DFT results

According to DFT (r2SCAN), La4Mg3Pd (P4/mmm) has a resistivity times mean free path along worst axis of 24.8 ×10⁻¹⁶ Ω m².

According to DFT (r2SCAN), TaRhGa2 (P4/mmm) (remark: metallic, and in good metals electrons carry most of the heat) has a bulk over shear modulus of 2.51, a longitudinal sound speed of 4.97 km/s, a transverse sound speed of 2.53 km/s, a mean sound speed of 2.84 km/s, a Debye temperature of 344 K and a minimum lattice thermal conductivity of 0.92 W/(m K).

At the r2SCAN+U shifted to the HSE06 gap level, Ca2BiMnO6 (Cmc21) shows a refractive index at 589 nm (along a) of 2.11, a refractive index at 589 nm (along b) of 2.09 and a refractive index at 589 nm (along c) of 2.20.

According to DFT (r2SCAN), HfTiSbAs (P-6m2) has an interband ε2 (3 eV) of 17 and an interband ε2 (5 eV) of 9.2.

At the DFT (r2SCAN) level, ScHf2Ti3N6 (C2/m) shows a nearest neighbours (Ti–N) of 2.13 Å, a nearest neighbours (Hf–N) of 2.19 Å and a nearest neighbours (Sc–N) of 2.22 Å.

At the r2SCAN+rVV10 shifted to the HSE06 gap level, C24H20N6O2 (P-1) shows a refractive index at 589 nm (at 20° from a) of 1.67, a refractive index at 589 nm (at 53° from b) of 1.89 and a refractive index at 589 nm (at 29° from c) of 2.16.

According to DFT (r2SCAN), ScCoIrB2 (I-4m2) has a wavelength (dip in reflectance) of 740 nm and a reflectance (dip in reflectance) of 48 %.

According to DFT (r2SCAN), CrFeRh (I4mm) has a mean interband ε2 from 800 to 2500 nm of 41.

At the r2SCAN+rVV10 shifted to the HSE06 gap level, HgAs (R-3m) shows a refractive index at 589 nm (across c) of 4.90 and a refractive index at 589 nm (along c) of 5.46.

According to r2SCAN+U, Ba3FeRhO6 (R-3c) has a hole mass (in the ab plane) of 21 m_e and a hole mass (along c) of 3.6 m_e.

According to r2SCAN+rVV10, (CNS3Br)(AsF6) (P-1) has a hole mass (at 2° from a) of 4.0 m_e and a hole mass (at 13° from [1−1−1]) of 22 m_e.

At the DFT (r2SCAN) level, RbFeTiS3 (Cmcm) shows an electron density of states mass of 3.2 m_e, an effective density of conduction states at 300 K of 1.4e+20 per cm³, a distance to the next conduction band of its spin of 0.00 eV, a hole mass of 1.3 m_e, a hole density of states mass of 5.0 m_e and an effective density of valence states at 300 K of 2.8e+20 per cm³.

At the DFT (r2SCAN) level, TaRh2Zn (I4/mmm) shows a states at Fermi level with spin-orbit coupling of 0.67 per eV per atom and a cohesive energy with spin-orbit coupling of 5.48 eV/atom.

According to DFT (r2SCAN), HfIrGe (P-62m) has a resistivity times mean free path along worst axis of 614 ×10⁻¹⁶ Ω m².

At the r2SCAN+rVV10 level, Tl3Sc3HfSe8 (R-3m) shows an energy above hull of 0.0 meV/atom, a cohesive energy of 4.67 eV/atom, a density of 6.42 g/cm³ and a formation energy with spin-orbit coupling of -1.443 eV/atom.

At the r2SCAN+U level, Zn2Ni9O13 (C2/m) shows a formation energy of -1.14 eV per atom.

According to DFT (r2SCAN), Fe4GaAl3 (Pmmm) has a formation energy of -0.22 eV per atom.

At the r2SCAN+rVV10 level, Y4GeBi2 (I-42d) (remark: metallic, and in good metals electrons carry most of the heat) shows a bulk over shear modulus of 1.93, a longitudinal sound speed of 3.93 km/s, a transverse sound speed of 2.18 km/s, a mean sound speed of 2.42 km/s, a Debye temperature of 238 K and a minimum lattice thermal conductivity of 0.50 W/(m K).

At the DFT (r2SCAN) level, Sc2Hf3Zr (C2/c) shows a mean Bader basin volume (Sc) of 13.7 Å³, a mean Bader basin volume (Hf) of 30.1 Å³ and a mean Bader basin volume (Zr) of 21.2 Å³.

According to hybrid DFT (HSE06), alpha-platinum(IV) iodide has a theoretical band gap of 1.35 eV.

According to DFT (r2SCAN), Mg6Ag2Zn (Immm) has a formation energy of -0.09 eV per atom.

According to r2SCAN+U, Mn3Cr2Si3O12 garnet has an elastic constant (C11) of 294 GPa, an elastic constant (C12) of 107 GPa and an elastic constant (C44) of 69.6 GPa.

At the DFT (r2SCAN) level, NdAuIn (P-62m) shows a states at Fermi level with spin-orbit coupling of 0.43 per eV per atom.

At the DFT (r2SCAN) level, Ca2Mn2Si2C (C2/m) shows a resistivity times mean free path along worst axis of 106 ×10⁻¹⁶ Ω m².